Computed values

At the DD-PBE0 on HSE06 geometries level, substitutional Sn on the P site (Sn_{P}) in 3C-GaP (charge 0, spin 1/2, about C1 symmetry, nucleus: P with 4 Ga at 2.36 to 2.38 Å, 3.82 Å from the atom with the most spin) (remark: the isotropic part lacks core polarization) shows an isotropic ³¹P hyperfine coupling a of 41.8 MHz and an axial ³¹P hyperfine coupling b (A∥ = a + 2b) of 20.8 MHz.